Ni2Si [Pnma], Sb on Ni's site, the lowest of the inequivalent sites; PBEsol on r²SCAN geometries (remark: not checked against measurements); Sb impurity formation energy, referenced to bulk Sb and bulk Ni: 4.15 eV
OsAl [Pm-3m, no. 221], Ir_Al defect, rich limits set by the pure elements or spontaneous vacancies, ignoring other compounds; PBEsol on r²SCAN geometries (remark: not checked against measurements); heat of solution of bulk iridium at the Os-rich limit: 1.36 eV; heat of solution of bulk iridium at the Al-rich limit: 2.06 eV